We ran ωB97M-V/SMD//B3LYP-D4 with no outer waters on the formation of [Zn(NO₂)(H₂O)₄]⁺ from [Zn(H₂O)₆]²⁺ and NO₂⁻ with release of 2 H₂O in aqueous solution (ligand, in any protonation state: nitrite) (remark: this method missed its lab check; the method's mean absolute error on like measurements is 8.1 log units) and found that its base-10 logarithm of the binding constant K at 25 °C is 4.9 and its ΔG° of reaction at 25 °C is -27.7 kJ/mol.
When HfO₂ (No. 14) (tensile loading ∥ [101], lateral and shear stresses relaxed, baddeleyite structure, a < b < c, monoclinic angle β = 100°) is calculated with r2SCAN (remark: this method missed its lab check), the theoretical tensile strength, taken at the first true-stress peak is 9.50 GPa and the theoretical strength as a fraction of the modulus of elasticity E is 0.035.
We ran r²SCAN-D4/SMD//B3LYP-D4 on the aqueous cleavage of the Sn-O bond of Sn(OH)3-OZn(OH)(H2O)2 (a cluster model of an oxide of In, Ga, Zn or Sn, such as IGZO or ITO) by HCl (1 M pre-complexed etchant, +3 explicit H2O, new metal-ligand bond forms first) (remark: this method missed its lab check; includes the metal's uptake of water; the metal may hold too few waters; forms with a further bridge, which can be much lower, were left out) and found that its free energy of the pre-reaction complex with respect to the isolated reactants at 25 °C is -131.6 kJ/mol, its Gibbs energy of activation Δ‡G for TS1 measured from the isolated reactants (formation of the Sn-Cl bond, 25 °C) is -104.0 kJ/mol, its relative free energy of the pre-cleavage intermediate carrying a new non-aqua ligand on the metal (25 °C, sum of isolated reactants set to zero) is -152.4 kJ/mol, its ΔG(isolated reactants → transition state 2) for cleavage of the Sn–O bond at 25 °C is -90.4 kJ/mol and its relative free energy of the product complex (PC) at 25 °C, with the sum of the isolated reactants set to zero is -111.6 kJ/mol.
When N_O at the 180° domain wall parallel to (100) in the tetragonal phase of BaTiO₃ (a and b fixed to the SrTiO₃ lattice, q = -1, defect site (0.5, 0.5, 0) in the paraelectric reference cell, 65 Å² of wall per defect, wall kept planar as it moves) is calculated with LDA on r²SCAN+rVV10 geometries (remark: not checked against measurements; may not be converged with the cell's length), the intrinsic domain-wall motion barrier (no defect) for the same wall area is 0.350 eV.
When the reaction CH3NCH* → CH3NC* + H* on Ru(0001) is calculated with harmonic transition-state theory on RPBE//rev-vdW-DF2, the log10(kf/s⁻¹) at 200 °C is 7.6, the log10(kf/s⁻¹) at 300 °C is 8.6, the log10(kf/s⁻¹) at 400 °C is 9.4 and the 300 °C reverse rate constant per site at unit coverages, log10(k/s⁻¹) is 7.0.
We ran PBE0-D3(BJ)/SMD//B3LYP-D4 on the aqueous cleavage of the Zr-N bond of ZrF3-NHZr(OH)3 (a cluster model of the oxidised surface of a nitride of Zr) by HF2⁻ (3 further explicit waters, etchant at 1 mol/L, a path on which the metal first binds the new group) (remark: this method missed its lab check; another path, with a much lower barrier, may be taken instead; the metal has fewer neighbors than in many solids, so may react far more easily than its film; the metal may hold too few waters; ωB97M-V's barriers on metals are below measured ones; forms with a further bridge, which can be much lower, were left out) and found that its largest free energy barrier at 25 °C measured from the reactants or any preceding minimum is 75.6 kJ/mol and its common logarithm of the transition-state theory (TST) rate per bond per second in 1 molar etchant at 25 °C is -0.4.
When the reaction AsH3(g) → AsH2* + H* (dissociative adsorption; AsH2 goes to the Si adatom and H to the Si rest atom) at an adatom and the nearest rest atom (bare Si and bare Si) on clean silicon (111) surface with a 2×2 array of adatoms (1.54 nm² supercell) is calculated with rev-vdW-DF2//r²SCAN+rVV10 (remark: not checked against measurements), the energy of adsorption before reaction, with negative values for bound states is -0.23 eV and the E(product) − E(separated reactants) is -1.89 eV.
When tetraisopropoxohafnium adsorbed on a full inhibitor layer of acetic acid (bound by AcOH + OH* → C2H3O2* + H2O; 3.4 per nm²), less one molecule per cell, on amorphous SiO2 with 4.1 OH per nm² (1.45 nm² cell) is calculated with HSE06-D3(BJ)//r²SCAN+rVV10 (remark: not checked against measurements; one patch of a glass that a learned potential made; the slab has a lower form), the molecular ΔE_ads (negative for binding) is -1.58 eV.
When Ge on Cd's site in wurtzite CdSe (P63mc) (with the pure elements as reservoirs) is calculated with r²SCAN+rVV10 with HSE06 band edges (remark: not checked against measurements), the formation energy with the Fermi level at midgap is 1.55 eV and the equilibrium charge state for a mid-gap Fermi level is 2 e.
We ran transition-state theory on r²SCAN+rVV10 (no better than guessing on published processes) on the initial uptake of WCl5 after the inhibitor acetylacetone (enol) (100 Pa; a layer with a one-molecule gap in each cell wherever it stays) on bare (100) face of TiN vs. amorphous SiO₂ with 4.1 OH per nm² (under 10 Pa of precursor) (remark: this method missed its lab check on sticking probabilities; first steps on ideal surfaces, not a film's selectivity; one patch of a glass that a learned potential made; the slab has a lower form; this approach missed its lab check on selectivity; uptake on TiN(100) may be too high) and found that its log10 of the uptake rate on TiN(100) over that on SiO₂ at 250 °C is 0.1, its log10 of the uptake rate on TiN(100) over that on SiO₂ at 400 °C is 0.7 and its log10 of the uptake rate on TiN(100) over that on SiO₂ at 550 °C is 1.2.
We ran r2SCAN on the recoil ejection of SiF from the surface of Si0.5Ge0.5(100)-(2×1), with one H on each dimer atom, then modified (H replaced by F: 3.3 per nm²) (COM kick to SiF along the outward normal, 3 Si-Ge bonds to slab, group's Si at depth 1.52 Å from topmost atom, A_cell = 1.22 nm², T = 0 K) (remark: not checked against measurements) and found that its frozen-geometry removal energy E_rem of neutral SiF is 5.85 eV.
We ran B2GP-PLYP-D3(BJ)//ωB97X-D3(BJ) on the gas-phase dissociative ionization e⁻ + VOF3 → VF3⁺ + O + 2 e⁻ (remark: not checked against measurements) and found that its thermochemical threshold at 0 K is 16.26 eV.
We ran r²SCAN+rVV10 on an O-for-Se substitution in cristobalite-like GeSe₂ (No. 122) and found that its net atomic charge of O from Bader analysis, defect charge state 0 is -1.23 e and its net atomic charge of O from Bader analysis, defect charge state -2 is -1.23 e.
We ran r²SCAN+rVV10 on one HCl molecule in BPSG dielectric containing three boron and two phosphorus atoms per 14 silicon atoms (represented by Si₂₈B₆P₄O₇₅) (TS, one cell's bottleneck, 5 Si/1 B/1 P/7 O ring, center 2.17 Å from nearest pristine-glass atom, min. contact 1.82 Å (H–O)) (remark: the glass is a bond-switching model; for the intact gas, which may also react with the glass) and found that its molecular Bader charge is 0.01 e, its molecular bond length d is 1.331 Å, its maximum atomic displacement of the glass is 0.81 Å and its E_strain (glass) is 0.80 eV.
We ran r²SCAN+rVV10 on ZrO₂ in the tetragonal P42/nmc structure with La replacing 6.25% of the cations, charge-balanced by vacancies on 1.56% of the O sites (in-plane lattice fixed to the polar phase's (111) plane at +3% biaxial strain, most stable orientation of this phase, one Zr₃₀La₂O₆₃ special quasirandom structure) (remark: not checked against measurements; the tetragonal cell is distorted, and is tetragonal only on average) and found that its smallest of the three pseudocubic lattice parameters is 5.170 Å, its intermediate edge length of the pseudocubic cell is 5.183 Å and its largest of the three pseudocubic cell lengths is 5.298 Å.
We ran r²SCAN+rVV10 on a free-standing (100) film of 7 cation layers cut from polar orthorhombic (Pca21) Hf0.5Zr0.5O2 (polar axis c, Hf and Zr in alternate planes, bare) (remark: not checked against measurements) and found that its layer-averaged bond length for cation layer 1 (layer 1 at the positive polar face) is 2.052 Å, its layer-averaged bond length for cation layer 2 (layer 1 at the positive polar face) is 2.115 Å, its layer-averaged bond length for cation layer 3 (layer 1 at the positive polar face) is 2.130 Å, its layer-averaged bond length for cation layer 4 (layer 1 at the positive polar face) is 2.133 Å, its layer-averaged bond length for cation layer 5 (layer 1 at the positive polar face) is 2.131 Å and its layer-averaged bond length for cation layer 6 (layer 1 at the positive polar face) is 2.117 Å.